Computed values

When Ca7Ag16CuTe16 (space group Cm) is calculated with HSEsol, the theoretical band gap is 0.00 eV.
We ran HSE06 hybrid DFT on Ho2TeS2 (space group Immm) (remark: 4f levels left out) and found that its theoretical band gap is 2.53 eV.
We ran r2SCAN meta-GGA on the (102) facet of ScRh4Si2 (space group Pnma) and found that its work function is 3.94 eV.
When RbYTe2 (space group P63/mmc) is calculated with r²SCAN+rVV10, the density is 4.85 g/cm³, the energy above competing phases is -137 meV/atom and the cohesive energy is 4.20 eV/atom.